Simulation summary

Neutral interstitial O in BaO8Cl2 in #70 (44-atom supercell) was studied in r²SCAN, where its theoretical largest Eg near the Fermi energy equals 4.278 eV and its theoretical energy gap between occupied and unoccupied states equals 4.278 eV.

Within HSE, a (100) film of Pt5Ag6 (about 9 Å thick ({211} on the underlying cubic axes), with Ni for the outermost Pt) (remark: doubtful) is found to have a work function of 4.35 eV.

Within PET-OMat-S (machine-learned potential), AlZn2Pt5 in #55 is found to have an E_form of -0.62 eV atom⁻¹.

Within r²SCAN, a neutral missing Si atom (site 1 of 3) in Sn4Ge3Si3 in #8 (supercell size: 30 atoms, reference: pure elements) is found to have a formation enthalpy of 2.47 eV.

Within GGA-PBEsol, Co6Fe2Mn3Ge in #44 is found to have an atomic volume of 11.2 A^3/atom.

Pb incorporated on the Ga sublattice in Ga4Pd4Y3 in #12 (1 out of 12) was studied in SG4 (remark: doubtful: it includes the strain energy of another functional's geometry), where its ΔE_sub equals 1.06 eV.

A sheet of Hf2ZrTiSe8 in C2/m (3 layers) was studied in HSE12s, where its ionization potential equals 5.99 eV.

Within r²SCAN, neutral interstitial Sn in SnCuSbSe3 in #11 (supercell size: 24 atoms, reference: pure elements) is found to have a formation enthalpy of 1.16 eV.

Within LDA, Y4AgZn in P4/mmm (remark: doubtful: it includes the strain energy of another functional's geometry) is found to have an E_form of -0.20 eV atom⁻¹.

Within r²SCAN, Cl substituting for N in Y2NO in R-3m (1 in 7) is found to have a ΔE_sub of 2.95 eV.

Within r²SCAN, Ru5Y6Mg in #12 is found to have a lattice constant a of 8.462 angstrom, a b-axis length of 14.53 angstrom and a lattice constant c of 4.877 angstrom.

A neutral missing As atom in B6N3P2As in #156 (supercell size: 48 atoms, reference: pure elements) was studied in HSE (remark: doubtful: it includes the strain energy of another functional's geometry), where its formation enthalpy equals 2.65 eV.

Ni3PdGeSi3 in #6 was studied in GGA-PBEsol, where its density of states within about 0.4 eV of the Fermi energy equals 0.301 states/eV per atom.

Within r2SCAN+SOC, the (010) surface of SnIn5Au3 in #44 (film thickness 13.9 Å) (remark: doubtful: it includes the strain energy of another functional's geometry) is found to have a surface energy of 0.69 J/m².

The (010) surface of CuLaCaTe3 in #11 (film thickness 8.6 Å) was studied in GGA-PBEsol, where its E_vac − E_CBM equals 3.41 eV.

Al incorporated on the Fe sublattice in FeV3 in #223 (1 out of 8) was studied in HSE, where its ΔE_sub equals -1.43 eV.

Within HSE, a neutral P vacancy in La6SiP2S3 in C2/m (36-atom cell, from the pure elements) (remark: doubtful: it includes the strain energy of another functional's geometry) is found to have a formation enthalpy of 4.16 eV.

Within HSE, a (010) film of MgCd4Se5 (about 9 Å thick ({110} on the underlying cubic axes), with S for the outermost Se) is found to have a theoretical band gap of 2.61 eV.

AgAu5Pd2 in #55 was studied in AM05, where its density of states within about 0.4 eV of the Fermi energy equals 0.379 states/eV per atom.

Within HSE, the (110) surface of NiNbO4 in I41md (9.3 Å film) (remark: doubtful: it includes the strain energy of another functional's geometry) is found to have a surface energy of 0.72 J/m².

Within vdW-DF2, the (11-20) surface of Ta4SnC2P in P-6m2 (8.1 Å film) is found to have a work function of 4.56 eV.

Within LDA, In2Ba3As3P in #8 (remark: doubtful: it includes the strain energy of another functional's geometry) is found to have an energy relative to the composition-weighted average of Ba3In2As4 and Ba3In2P4 in their C2/m forms of 11.79 meV per atom.

Within HSE03, the (110) surface of Ag2ScY3 in #123 (film thickness 7.5 Å) is found to have a theoretical band gap of 0.00 eV.

Within r²SCAN, a neutral Ge vacancy in Ir3Ge in I4/mcm (32-atom cell, Ir-rich) is found to have a formation enthalpy of 2.74 eV.